With MACE-MPA-0 (machine-learned potential), we obtain for the (001) surface plane of Co<sub>6</sub>NbTi<sub>5</sub> [Immm] (thickness t = 11.7 Å) a specific surface energy of 2.03 J m⁻².
Calculations on the (311) surface plane of fluorite-type Sn<sub>2</sub>Pt (thickness t = 3.9 Å) with r²SCAN+rVV10 yield a specific surface energy of 1.07 J m⁻².